First-principles data

compound & case & functional & remark & Hf-177 isotropic HFCC [MHz] & ¹⁷⁷Hf anisotropic hyperfine parameter b (A∥ = a + 2b) [MHz] \\
\hline
monoclinic HfO$_{2}$ & Sc–Cu complex (Sc$_\text{Hf}$–Cu$_\text{i}$), charge -1, spin 1/2, about C1 symmetry, nucleus: Hf with 7 O at 2.09 to 2.30 Å and 1 Cu at 2.58 Å, 2.58 Å from the atom with the most spin & PBEsol on HSE06 geometries & hardly checked against measurements for such a metal; this charge is never the stable one; the orbital term is left out, and may be large; the isotropic part lacks core polarization & 25.6 & 7.93 \\